Calculated properties

| compound | symmetry | case | method | remark | result |
|---|---|---|---|---|---|
| bare (001) face of tetragonal-phase SrTiO3, terminated by a SrO plane | - | etch step CH3F(g) → CH3 (on 1 O) + F (on 2 Sr) (CH3F breaking its C-F bond), surface area of 1.21 nm² per cell | r2SCAN+rVV10 | - | Bader charge of the reacting Sr atom at the transition state 1.63 e; Bader charge of the reacting O atom at the transition state -1.23 e; Bader charge of the reacting C atom at the transition state 0.25 e; Bader charge of the reacting F atom at the transition state -0.69 e |
| SiH2I2 on Ge(100)-(2×1) with each dimer atom capped by a single Cl | - | coverage 0.78 per nm², reacted: split into SiH2ClI (with Cl from the surface, unbound) and I (on Ge), 1 I-Si bond opened | ωB97M-V//r2SCAN+rVV10 | not checked against measurements; other products may be lower | reactive adsorption energy from the gas (negative if exothermic) -0.82 eV |
| interstitial oxygen near the interface between amorphous SiO2 and the underlying amorphous InGaZnO4 | - | depth of 1.1 Å in amorphous InGaZnO4 from interface 2, 3 In neighbor(s) in charge state +2, 1 Ga and 2 Zn neighbor(s) in charge state -2 | DFT-r2SCAN | one site in one model; a metastable level in HSE06; the glass itself may hold the carrier; not converged with the cell's size; the same calculation in HSE06 missed its lab check | transition level above valence band of amorphous InGaZnO4 (-1/-2) 0.90 eV |
| gas-phase reaction AlMe2(CF3) → AlMe2 + CF3 | - | - | ωB97M(2)//PBE0-D3(BJ) | not checked against measurements | bond dissociation enthalpy at 298 K 350.3 kJ/mol |
| amorphous phase of InGaZnO4 (3 K/ps quench) | - | In atom (with a share of the trapped electrons; neighbours O at 2.09, 2.13, 2.16, 2.23 and 2.38 Å; nearest metal In at 2.88 Å; 2.01 Å from the defect) at an O vacancy (charge 0; the missing O was bonded to 3 In; nearest metals In at 1.9 Å, In at 2.0 Å, In at 2.1 Å, Zn at 2.9 Å and Ga at 3.4 Å) | HSE06 ΔSCF on r2SCAN geometries | not checked against measurements; a learned potential made the glass | core-level In 3d binding-energy shift (relative to its element's mean in the defect-free film) -0.43 eV |
| CH2CNH adsorbed on Hf/N-terminated HfN(100) | - | - | RPBE//rev-vdW-DF2 | the same calculation in rev-vdW-DF2 missed its lab check on binding energies | harmonic free energy of adsorption at 10 Pa (200 °C) -0.41 eV; harmonic free energy of adsorption at 10 Pa (300 °C) -0.12 eV; harmonic free energy of adsorption at 10 Pa (400 °C) 0.15 eV |
| a-SiO2 with 4.1 surface OH sites per nm² | - | band of the O-H stretch of hydrogen-bonded OH bonded to Si (one mode per cell) at the reacting site after the step O-H* + HfCl4 → O-HfCl3* + HCl, in-plane cell area of 1.5 nm² | rev-vdW-DF2 | not checked against measurements; one small patch, and a learned potential made the glass; the product may have lower forms | infrared intensity (per cell, field normal to the surface) 21 km/mol |
| C1 W2 | P-31m, trigonal | - | RPBE on r2SCAN geometries | - | formation energy (against diamond) -0.05 eV/atom |
| a-Al2O3 slab with 7.2 surface OH per nm² | - | MoO2Cl2 adsorbed on a full inhibitor layer of butyl(dimethylamino)dimethylsilane (bound by SiMe2(nBu)(NMe2) + H* → SiC6H15* + C2H7N; 2.7 per nm²), less one molecule per cell,, A = 1.11 nm² per cell | transition-state theory on HSE06-D3(BJ)//r2SCAN+rVV10 | not checked against measurements; one patch of a glass that a learned potential made; the reference layer relaxed to a lower form; the slab has a lower form; with estimated vibrations | Arrhenius activation energy of molecular desorption (400 °C) 1.14 eV; log10 of the rate constant of molecular desorption in s⁻¹ (250 °C) 7.3; log10 of the rate constant of molecular desorption in s⁻¹ (400 °C) 9.8; log10 of the rate constant of molecular desorption in s⁻¹ (550 °C) 11.3 |
| single tungsten adatom on Ru(0001) whose surface layer is a quarter Co | - | - | DFT-PBEsol | the added element's arrangement is assumed | distance to the nearest Ru atom (at the easiest hop's saddle) 2.25 Å; height above the clean surface's outermost atom (at the easiest hop's saddle) 1.68 Å; Bader charge (at the easiest hop's saddle) 0.42 e; magnitude of its Hirshfeld spin moment (at the easiest hop's saddle) 0.03 μB |
| Br_N in free-standing monolayer h-BN | - | - | dielectric-dependent range-separated hybrid r2SCAN | a further charge may be stable | most stable charge with Fermi level in mid gap 0.00 e; highest stable charge 2 e; lowest stable charge -1 e |
| S at the coherently matched interface of an h-BN bilayer with Cu(111) | - | A = 0.66 nm² per solute, coincidence lattice of 1:1 surface meshes, azimuthal rotation 0°, BN strained by 0.7% and 0.7% | r2SCAN+rVV10 | the same calculation in r2SCAN missed its lab check; an idealized interface, with no sites tried inside the BN | Rice-Wang change in the work of separation per solute atom (negative if embrittling) (solute on the Cu fracture surface) -0.66 eV; change in the work of separation per area (solute on the Cu fracture surface) -0.16 J/m² |
| N solute occupying an interstitial site at a Σ75 (3 -4 0)/(2 -11 10) asymmetric boundary in bcc Mo, θ = 52.2° | - | site ranked 18 of 147 by stability with a machine-learned interatomic potential (1 = most stable), 0.67 solute atoms/nm² | DFT-r2SCAN | - | shortest N-Mo distance 2.02 Å; Bader charge of the N solute -1.49 e; Voronoi volume of the N solute 10.8 Å³ |
| B–O bond cleavage in BF2-OSi(OH)3 (a borosilicate glass cluster model) by OH⁻ in aqueous solution | - | 3 extra explicit H2O, [etchant] = 1 M, associative alternative to the lowest pathway found | r2SCAN-D4/SMD//B3LYP-D4 | this method missed its lab check; rough, as a constrained structure stands in for a saddle | Gibbs energy barrier at 25 °C (largest rise from the reactants or any minimum reached first) 88.9 kJ/mol |
| neutral Na atom interacting with a neutral Ga atom in vacuum | - | lowest-energy state found, ratio of the interatomic potential to the unscreened nuclear repulsion | scalar-relativistic r2SCAN | not checked against measurements | screening function (1.6 Å apart) 0.00177; screening function (1.8 Å apart) 0.00101; screening function (2 Å apart) 0.000515; screening function (2.2 Å apart) 0.000122; screening function (2.4 Å apart) -0.000134; screening function (2.6 Å apart) -0.000287 |
| gas-phase dissociation SiH2(SMe2)⁺ → SiH2⁺ + Me2S | - | - | ωB97M-V//ωB97X-D3(BJ) | not checked against measurements | dissociation energy at 0 K 3.10 eV |